Relaxed structures from a DFT study of Si2H6 adsorbed on Si(100)-(2×1), with one NH2 and one H on each dimer, and every NH2 on the same side of the row

They can include metastable forms and reference structures, such as a clean host or a free molecule. Learned potentials proposed many of the starting structures, and made any amorphous part.

A slab (H34N4Si58), relaxed in r2SCAN+rVV10 with the first 32 atoms held:
96
Lattice="10.8715 0 0 0 10.8715 0 0 0 32" pbc="T T F"
H 0.806 0.806 5.006
H 6.239 0.804 5
H 1.912 1.912 5.006
H 7.35 1.914 5
H 3.524 3.524 5.006
H 8.957 3.522 5
H 4.63 4.63 5.006
H 10.068 4.632 5
H 0.804 6.239 5
H 6.242 6.242 5.006
H 7.348 7.348 5.006
H 1.914 7.35 5
H 3.522 8.957 5
H 8.959 8.959 5.006
H 4.632 10.068 5
H 10.066 10.066 5.006
Si 0 0 5.928
Si 5.436 0 5.928
Si 2.718 2.718 5.928
Si 8.154 2.718 5.928
Si 0 5.436 5.928
Si 5.436 5.436 5.928
Si 2.718 8.154 5.928
Si 8.154 8.154 5.928
Si 4.077 1.359 7.287
Si 9.513 1.359 7.287
Si 1.359 4.077 7.287
Si 6.795 4.077 7.287
Si 4.077 6.795 7.287
Si 9.513 6.795 7.287
Si 1.359 9.513 7.287
Si 6.795 9.513 7.287
Si 8.131 0.025 8.644
Si 5.459 2.697 8.644
Si 10.848 2.741 8.643
Si 8.173 5.414 8.644
Si 2.696 5.46 8.645
Si 0.024 8.133 8.644
Si 5.412 8.177 8.644
Si 2.741 10.846 8.643
Si 1.357 1.355 9.914
Si 4.081 4.081 9.921
Si 6.792 6.796 9.923
Si 9.515 9.515 9.918
Si 6.794 1.36 10.083
Si 9.51 4.078 10.079
Si 1.363 6.799 10.083
Si 4.075 9.509 10.084
Si 0.003 0 11.24
Si 2.725 2.708 11.224
Si 5.436 5.439 11.25
Si 8.159 8.152 11.233
Si 8.159 2.714 11.481
Si 0.005 5.433 11.472
Si 2.725 8.148 11.494
Si 5.441 10.863 11.478
Si 9.602 1.296 12.732
Si 4.006 1.426 12.718
Si 1.451 4.006 12.701
Si 6.728 4.149 12.728
Si 9.447 6.867 12.719
Si 6.888 9.447 12.722
Si 1.288 9.587 12.731
Si 4.168 6.731 12.756
Si 2.208 0.515 13.944
Si 4.926 3.221 13.927
Si 7.657 5.944 13.941
Si 10.36 8.663 13.94
Si 0.521 2.248 13.965
Si 3.214 4.943 13.969
Si 5.971 7.678 13.983
Si 8.67 10.392 13.972
H 2.59 0.135 15.342
H 5.337 2.802 15.303
H 8.067 5.566 15.33
H 10.738 8.281 15.338
N 8.351 0.011 15.613
N 0.215 2.785 15.599
N 2.782 5.399 15.598
N 5.699 8.215 15.618
H 7.864 0.89 15.733
H 10.479 3.591 15.687
H 2.492 6.358 15.737
H 5.186 9.079 15.734
H 2.13 4.777 16.061
H 10.774 2.073 16.248
H 7.923 10.185 16.209
H 5.361 7.53 16.283
H 5.733 5.215 16.507
H 3.017 2.673 16.883
H 5.071 1.744 17.747
Si 5.15 4.908 17.837
Si 4.073 2.835 17.912
H 4.254 6.019 18.249
H 6.275 4.861 18.815
H 3.45 2.675 19.254

A slab (H34N4Si58), relaxed in r2SCAN+rVV10 with the first 32 atoms held:
96
Lattice="10.8715 0 0 0 10.8715 0 0 0 32" pbc="T T F"
H 0.806 0.806 5.006
H 6.239 0.804 5
H 1.912 1.912 5.006
H 7.35 1.914 5
H 3.524 3.524 5.006
H 8.957 3.522 5
H 4.63 4.63 5.006
H 10.068 4.632 5
H 0.804 6.239 5
H 6.242 6.242 5.006
H 7.348 7.348 5.006
H 1.914 7.35 5
H 3.522 8.957 5
H 8.959 8.959 5.006
H 4.632 10.068 5
H 10.066 10.066 5.006
Si 0 0 5.928
Si 5.436 0 5.928
Si 2.718 2.718 5.928
Si 8.154 2.718 5.928
Si 0 5.436 5.928
Si 5.436 5.436 5.928
Si 2.718 8.154 5.928
Si 8.154 8.154 5.928
Si 4.077 1.359 7.287
Si 9.513 1.359 7.287
Si 1.359 4.077 7.287
Si 6.795 4.077 7.287
Si 4.077 6.795 7.287
Si 9.513 6.795 7.287
Si 1.359 9.513 7.287
Si 6.795 9.513 7.287
Si 8.131 0.027 8.644
Si 5.461 2.697 8.644
Si 10.846 2.741 8.644
Si 8.173 5.412 8.644
Si 2.698 5.459 8.644
Si 0.024 8.133 8.643
Si 5.413 8.175 8.644
Si 2.739 10.847 8.642
Si 1.354 1.355 9.917
Si 4.084 4.081 9.922
Si 6.791 6.791 9.923
Si 9.516 9.519 9.918
Si 6.798 1.365 10.085
Si 9.505 4.072 10.083
Si 1.361 6.796 10.079
Si 4.077 9.513 10.08
Si 10.87 0.004 11.248
Si 2.724 2.71 11.221
Si 8.16 8.152 11.224
Si 5.439 5.434 11.257
Si 8.158 2.713 11.5
Si 0.003 5.427 11.467
Si 2.727 8.147 11.481
Si 5.444 10.868 11.474
Si 4.01 1.431 12.714
Si 1.449 4.005 12.7
Si 4.164 6.735 12.747
Si 9.447 6.864 12.706
Si 6.893 9.451 12.711
Si 1.292 9.579 12.72
Si 9.603 1.296 12.757
Si 6.724 4.147 12.754
Si 2.221 0.5 13.929
Si 4.902 3.231 13.943
Si 7.651 5.966 13.936
Si 10.369 8.649 13.928
Si 0.546 2.236 13.97
Si 3.203 4.959 13.967
Si 5.96 7.694 13.971
Si 8.677 10.371 13.976
H 2.604 0.128 15.329
H 5.256 2.81 15.337
H 8.073 5.631 15.334
H 10.746 8.26 15.324
N 0.315 2.749 15.621
N 2.793 5.438 15.59
N 5.676 8.248 15.599
N 8.356 10.8 15.628
H 2.34 6.336 15.694
H 5.206 9.14 15.688
H 7.928 0.828 15.801
H 10.625 3.58 15.756
H 7.96 2.95 15.864
H 2.296 4.747 16.14
H 5.261 7.587 16.244
H 7.901 10.094 16.194
H 10.867 2.036 16.268
H 5.59 5.446 16.467
Si 7.898 3.439 17.268
H 9.093 4.292 17.501
Si 5.918 4.621 17.651
H 4.797 3.687 17.922
H 7.997 2.257 18.167
H 6.089 5.512 18.829

A slab (H34N4Si58), relaxed in r2SCAN+rVV10 with the first 32 atoms held:
96
Lattice="10.8715 0 0 0 10.8715 0 0 0 32" pbc="T T F"
H 0.806 0.806 5.006
H 6.239 0.804 5
H 1.912 1.912 5.006
H 7.35 1.914 5
H 3.524 3.524 5.006
H 8.957 3.522 5
H 4.63 4.63 5.006
H 10.068 4.632 5
H 0.804 6.239 5
H 6.242 6.242 5.006
H 7.348 7.348 5.006
H 1.914 7.35 5
H 3.522 8.957 5
H 8.959 8.959 5.006
H 4.632 10.068 5
H 10.066 10.066 5.006
Si 0 0 5.928
Si 5.436 0 5.928
Si 2.718 2.718 5.928
Si 8.154 2.718 5.928
Si 0 5.436 5.928
Si 5.436 5.436 5.928
Si 2.718 8.154 5.928
Si 8.154 8.154 5.928
Si 4.077 1.359 7.287
Si 9.513 1.359 7.287
Si 1.359 4.077 7.287
Si 6.795 4.077 7.287
Si 4.077 6.795 7.287
Si 9.513 6.795 7.287
Si 1.359 9.513 7.287
Si 6.795 9.513 7.287
Si 8.133 0.023 8.644
Si 5.459 2.697 8.643
Si 10.849 2.74 8.644
Si 8.175 5.412 8.643
Si 2.695 5.462 8.644
Si 0.025 8.133 8.644
Si 5.411 8.176 8.644
Si 2.738 10.848 8.644
Si 1.357 1.355 9.922
Si 4.08 4.083 9.919
Si 6.792 6.792 9.918
Si 9.519 9.516 9.921
Si 6.795 1.359 10.078
Si 9.513 4.078 10.08
Si 1.362 6.8 10.085
Si 4.069 9.507 10.083
Si 2.723 2.716 11.227
Si 5.436 5.439 11.247
Si 8.161 8.147 11.226
Si 0.004 10.869 11.252
Si 8.161 2.711 11.476
Si 0.009 5.433 11.476
Si 2.722 8.148 11.499
Si 5.438 10.861 11.469
Si 9.6 1.3 12.738
Si 4.009 1.426 12.709
Si 1.456 4.015 12.716
Si 6.73 4.141 12.719
Si 9.445 6.865 12.718
Si 6.883 9.441 12.706
Si 4.168 6.73 12.754
Si 1.288 9.583 12.751
Si 2.211 0.528 13.936
Si 4.935 3.211 13.927
Si 7.654 5.934 13.931
Si 10.341 8.667 13.943
Si 0.52 2.255 13.969
Si 3.245 4.934 13.975
Si 5.979 7.669 13.97
Si 8.646 10.396 13.963
H 2.622 0.187 15.336
H 5.314 2.825 15.324
H 8.034 5.558 15.331
H 10.698 8.262 15.342
N 8.262 0.014 15.59
N 0.228 2.797 15.601
N 2.941 5.374 15.629
N 5.741 8.178 15.622
H 7.774 0.895 15.688
H 10.629 3.688 15.693
H 2.509 6.273 15.796
H 5.199 9.022 15.756
H 2.5 8.393 15.875
H 10.675 2.13 16.234
H 2.5 4.671 16.21
H 7.805 10.186 16.164
H 5.406 7.47 16.265
H 0.144 0.036 16.703
Si 2.487 8.85 17.291
H 3.67 9.725 17.505
Si 0.511 9.987 17.804
H 10.269 9.032 18.023
H 2.638 7.651 18.16
H 0.712 10.773 19.049

A slab (H34N4Si58), relaxed in r2SCAN+rVV10 with the first 32 atoms held:
96
Lattice="10.8715 0 0 0 10.8715 0 0 0 32" pbc="T T F"
H 0.806 0.806 5.006
H 6.239 0.804 5
H 1.912 1.912 5.006
H 7.35 1.914 5
H 3.524 3.524 5.006
H 8.957 3.522 5
H 4.63 4.63 5.006
H 10.068 4.632 5
H 0.804 6.239 5
H 6.242 6.242 5.006
H 7.348 7.348 5.006
H 1.914 7.35 5
H 3.522 8.957 5
H 8.959 8.959 5.006
H 4.632 10.068 5
H 10.066 10.066 5.006
Si 0 0 5.928
Si 5.436 0 5.928
Si 2.718 2.718 5.928
Si 8.154 2.718 5.928
Si 0 5.436 5.928
Si 5.436 5.436 5.928
Si 2.718 8.154 5.928
Si 8.154 8.154 5.928
Si 4.077 1.359 7.287
Si 9.513 1.359 7.287
Si 1.359 4.077 7.287
Si 6.795 4.077 7.287
Si 4.077 6.795 7.287
Si 9.513 6.795 7.287
Si 1.359 9.513 7.287
Si 6.795 9.513 7.287
Si 8.133 0.023 8.644
Si 5.458 2.697 8.643
Si 10.849 2.74 8.644
Si 8.175 5.413 8.643
Si 2.695 5.462 8.644
Si 0.024 8.132 8.644
Si 5.412 8.176 8.645
Si 2.74 10.847 8.643
Si 1.357 1.355 9.919
Si 4.08 4.083 9.919
Si 6.792 6.793 9.92
Si 9.517 9.514 9.921
Si 6.794 1.36 10.079
Si 9.512 4.079 10.08
Si 1.361 6.799 10.085
Si 4.071 9.508 10.083
Si 2.723 2.715 11.224
Si 5.435 5.439 11.248
Si 8.159 8.149 11.23
Si 0.005 10.868 11.247
Si 8.159 2.713 11.477
Si 0.006 5.433 11.477
Si 2.722 8.147 11.496
Si 5.439 10.862 11.472
Si 9.6 1.298 12.73
Si 4.008 1.427 12.709
Si 1.454 4.012 12.712
Si 6.728 4.144 12.723
Si 9.444 6.866 12.723
Si 6.885 9.445 12.713
Si 1.288 9.582 12.745
Si 4.165 6.73 12.753
Si 2.208 0.526 13.932
Si 4.933 3.212 13.929
Si 7.65 5.939 13.937
Si 10.345 8.668 13.945
Si 0.515 2.253 13.965
Si 3.241 4.932 13.971
Si 5.971 7.675 13.974
Si 8.655 10.398 13.965
H 2.623 0.178 15.328
H 5.307 2.823 15.327
H 8.033 5.565 15.336
H 10.697 8.275 15.349
N 8.306 0.019 15.599
N 0.207 2.788 15.595
N 2.913 5.364 15.626
N 5.713 8.195 15.619
H 7.826 0.903 15.709
H 10.614 3.682 15.69
H 5.24 9.083 15.729
H 2.369 6.207 15.758
H 2.568 8.458 15.901
H 10.641 2.117 16.216
H 2.515 4.627 16.197
H 5.28 7.52 16.239
H 7.862 10.196 16.188
H 0.071 10.826 16.862
Si 2.218 8.534 17.344
H 1.356 7.366 17.667
H 2.094 0.788 17.914
Si 1.129 10.534 17.863
H 3.478 8.409 18.126
H 0.489 10.4 19.2

A slab (H34N4Si58), relaxed in r2SCAN+rVV10 with the first 32 atoms held:
96
Lattice="10.8715 0 0 0 10.8715 0 0 0 32" pbc="T T F"
H 0.806 0.806 5.006
H 6.239 0.804 5
H 1.912 1.912 5.006
H 7.35 1.914 5
H 3.524 3.524 5.006
H 8.957 3.522 5
H 4.63 4.63 5.006
H 10.068 4.632 5
H 0.804 6.239 5
H 6.242 6.242 5.006
H 7.348 7.348 5.006
H 1.914 7.35 5
H 3.522 8.957 5
H 8.959 8.959 5.006
H 4.632 10.068 5
H 10.066 10.066 5.006
Si 0 0 5.928
Si 5.436 0 5.928
Si 2.718 2.718 5.928
Si 8.154 2.718 5.928
Si 0 5.436 5.928
Si 5.436 5.436 5.928
Si 2.718 8.154 5.928
Si 8.154 8.154 5.928
Si 4.077 1.359 7.287
Si 9.513 1.359 7.287
Si 1.359 4.077 7.287
Si 6.795 4.077 7.287
Si 4.077 6.795 7.287
Si 9.513 6.795 7.287
Si 1.359 9.513 7.287
Si 6.795 9.513 7.287
Si 8.129 0.024 8.644
Si 5.459 2.697 8.645
Si 10.849 2.741 8.646
Si 8.178 5.411 8.641
Si 2.696 5.457 8.646
Si 0.026 8.127 8.641
Si 5.412 8.179 8.643
Si 2.735 10.855 8.645
Si 1.354 1.361 9.931
Si 4.08 4.078 9.924
Si 6.796 6.792 9.911
Si 9.513 9.507 9.909
Si 6.796 1.364 10.086
Si 9.513 4.076 10.084
Si 1.362 6.793 10.086
Si 4.073 9.52 10.077
Si 2.725 2.717 11.247
Si 5.446 5.436 11.236
Si 8.163 8.14 11.222
Si 10.863 10.86 11.236
Si 5.432 0.004 11.477
Si 8.162 2.716 11.49
Si 0.002 5.43 11.487
Si 2.725 8.156 11.477
Si 9.59 1.274 12.731
Si 4.009 1.438 12.744
Si 1.436 3.998 12.736
Si 6.729 4.152 12.73
Si 4.164 6.731 12.719
Si 9.449 6.872 12.727
Si 6.874 9.435 12.689
Si 1.281 9.579 12.719
Si 2.204 0.498 13.943
Si 4.93 3.248 13.946
Si 7.653 5.95 13.938
Si 10.352 8.677 13.937
Si 0.503 2.209 13.969
Si 3.211 4.962 13.955
Si 5.963 7.668 13.956
Si 8.612 10.382 13.962
H 2.581 0.071 15.327
H 5.318 2.886 15.345
H 8.008 5.6 15.349
H 10.736 8.29 15.333
N 7.966 10.827 15.502
N 2.731 5.399 15.584
N 5.7 8.164 15.611
H 1.746 5.585 15.725
H 9.037 3.055 15.827
H 4.956 8.819 15.811
H 3.268 6.135 16.024
H 7.39 10.131 15.959
Si 10.491 2.798 16.054
H 8.532 0.456 16.172
H 5.761 7.47 16.342
H 3.376 2.013 16.449
H 2.815 3.553 16.663
H 0.184 4.029 16.66
N 2.707 2.581 16.95
H 10.576 1.673 17.024
Si 2.483 2.222 18.618
H 2.141 0.783 18.74
H 1.364 3.054 19.124
H 3.66 2.473 19.499

A slab (H28N4Si56), relaxed in r2SCAN+rVV10 with the first 32 atoms held:
88
Lattice="10.8715 0 0 0 10.8715 0 0 0 28" pbc="T T F"
H 0.806 0.806 5.006
H 6.239 0.804 5
H 1.912 1.912 5.006
H 7.35 1.914 5
H 3.524 3.524 5.006
H 8.957 3.522 5
H 4.63 4.63 5.006
H 10.068 4.632 5
H 0.804 6.239 5
H 6.242 6.242 5.006
H 7.348 7.348 5.006
H 1.914 7.35 5
H 3.522 8.957 5
H 8.959 8.959 5.006
H 4.632 10.068 5
H 10.066 10.066 5.006
Si 0 0 5.928
Si 5.436 0 5.928
Si 2.718 2.718 5.928
Si 8.154 2.718 5.928
Si 0 5.436 5.928
Si 5.436 5.436 5.928
Si 2.718 8.154 5.928
Si 8.154 8.154 5.928
Si 4.077 1.359 7.287
Si 9.513 1.359 7.287
Si 1.359 4.077 7.287
Si 6.795 4.077 7.287
Si 4.077 6.795 7.287
Si 9.513 6.795 7.287
Si 1.359 9.513 7.287
Si 6.795 9.513 7.287
Si 8.132 0.024 8.645
Si 5.46 2.696 8.643
Si 10.848 2.741 8.645
Si 8.177 5.41 8.641
Si 2.695 5.459 8.644
Si 0.024 8.133 8.644
Si 5.413 8.177 8.643
Si 2.736 10.851 8.644
Si 1.354 1.358 9.925
Si 4.079 4.077 9.919
Si 6.794 6.79 9.915
Si 9.517 9.517 9.921
Si 6.799 1.364 10.084
Si 9.509 4.075 10.083
Si 1.358 6.795 10.081
Si 4.074 9.514 10.078
Si 2.724 2.713 11.235
Si 5.44 5.433 11.24
Si 8.166 8.139 11.225
Si 10.868 0.003 11.254
Si 5.439 0 11.472
Si 8.161 2.715 11.493
Si 0.004 5.427 11.477
Si 2.724 8.149 11.478
Si 4.017 1.434 12.726
Si 1.45 4.01 12.719
Si 6.721 4.148 12.733
Si 4.165 6.73 12.728
Si 9.448 6.862 12.725
Si 6.88 9.434 12.693
Si 1.289 9.575 12.725
Si 9.595 1.295 12.759
Si 2.223 0.498 13.929
Si 4.924 3.23 13.949
Si 7.646 5.948 13.939
Si 10.354 8.67 13.932
Si 0.543 2.229 13.973
Si 3.231 4.955 13.966
Si 5.958 7.677 13.961
Si 8.623 10.381 13.957
H 2.592 0.129 15.336
H 5.294 2.855 15.349
H 8.022 5.576 15.341
H 10.732 8.289 15.332
N 8.005 10.842 15.509
N 0.312 2.714 15.636
N 2.895 5.459 15.602
N 5.663 8.216 15.598
H 2.414 6.345 15.698
H 5.086 9.044 15.682
H 10.505 3.44 15.825
H 7.491 10.136 16.022
H 8.574 0.526 16.131
H 2.427 4.77 16.179
H 5.311 7.511 16.235
H 0.241 1.988 16.335
